[PBEsol on HSE06 geometries] alpha-quartz SiO2 [P3_221, #154], O-O pair (O_i–O_i), charge -1, spin 1/2, about C1 symmetry, nucleus: O with 1 O at 1.31 Å and 1 Si at 2.03 Å, part of the defect and with the most spin (remark: the sign means little, as η is near 1): oxygen-17 quadrupole coupling constant (QCC) = 12.7 MHz
[r2SCAN on HSE06 geometries] ferroelectric orthorhombic HfO2, N-on-O substitution, charge +2, spin 1/2, on the O site with 3 Hf at a mean 2.10 Å, about C1 symmetry, nucleus: O with 3 Hf at 2.05 to 2.14 Å, 2.54 Å from the atom with the most spin (remark: the electron may be partly the host's own): oxygen-17 quadrupole coupling constant (QCC) = 1.65 MHz, ∫(ρ↑ − ρ↓) dV over the atom's Voronoi cell = 0.040 electrons